Calculated properties

compound	space group	theory	remark	average electron effective mass [m0]
AgBiSTe	R3m	DFT (PBEsol)	doubtful: the gap is so narrow that the bands may be inverted	0.22
ZnGa2SnN4	Pmm2	mBJ	-	0.17
SnPb3SSe3	R3m	hybrid DFT (HSE06)	doubtful	0.12
Mg3BN3	P63/m	DFT (r2SCAN)	-	0.33
Cs2HgIBr3	Immm	optB88-vdW	-	0.50
Ag2InBSe4	I-4	TASK	-	0.15
Cs5AgCl4	I4/mmm	DFT (PBEsol)	-	0.36
CsRb2InCl4	P2/m	hybrid DFT (HSE06)	-	0.69